Calculated properties

RPBE//rev-vdW-DF2 predicts that MoO(OH)Cl2 adsorbed on Mo(110) (remark: the same calculation in rev-vdW-DF2 missed its lab check) has a formation energy (against Mo(s), HCl(g), H2O(g) and H2(g)) of -3.18 eV.
r2SCAN predicts that oxygen interstitial defect in a-In-Ga-O, In/Ga = 1/5 (at a site where it rests at charge 0 as a peroxide ion, with O bonded to Ga at 2.00 Å, Ga at 2.02 Å, and O bonded to Ga at 1.86 Å, In at 2.52 Å, Fermi level at the conduction band minimum, against ½O2) (remark: a learned potential made the glass; not checked against measurements, and a related check on crystals missed; one site in one model) has a formation energy (charge 0) of 0.85 eV and a formation energy (charge -2) of -1.31 eV.
rev-vdW-DF2 predicts that CH3CH2O adsorbed on the Cu(111) surface (remark: this method missed its lab check) has a formation energy (against CH4(g), H2O(g) and H2(g)) of 1.29 eV.
r2SCAN gives oxygen interstitial defect in a-Ga-Zn-O, Ga/Zn = 1/1 (at a site where it rests at charge 0 as a peroxide ion, with O bonded to Zn at 1.99 Å, Ga at 2.01 Å, and O bonded to Ga at 1.89 Å, Fermi level at the conduction band minimum, against ½O2) (remark: a learned potential made the glass; not checked against measurements, and a related check on crystals missed; one site in one model) a formation energy (charge 0) of 0.86 eV.
RPBE//rev-vdW-DF2 gives C2H5(ads) on PtSi(011) (b < a < c setting) with outermost Si layer (remark: the same calculation in rev-vdW-DF2 missed its lab check) a formation energy (against CH4(g) and H2(g)) of 0.64 eV.
DD-PBE0 predicts that a-InGaZnO4:O_i (at a site where it rests at charge 0 as a peroxide ion, with O bonded to Ga at 1.86 Å, Ga at 2.25 Å, and O bonded to Zn at 1.92 Å, Fermi level at the conduction band minimum, against ½O2) (remark: a learned potential made the glass; not checked against measurements, and a related check on crystals missed; a single hole may be bound too weakly; one site in one model; includes a lasting rearrangement of the glass) has a formation energy (charge -1) of -0.59 eV.
rev-vdW-DF2 predicts that Mo(NH3)Cp adsorbed on Mo/N-terminated β-Mo2N(001) (remark: this method missed its lab check) has a formation energy (against Mo(s), CH4(g), NH3(g) and H2(g)) of 4.47 eV.
r2SCAN+rVV10//rev-vdW-DF2 gives SiH2Cl adsorbed on Si-terminated IrSi(011) (axes b < a < c) (remark: the same calculation in rev-vdW-DF2 missed its lab check) a formation energy (against SiH4(g), HCl(g) and H2(g)) of -2.70 eV.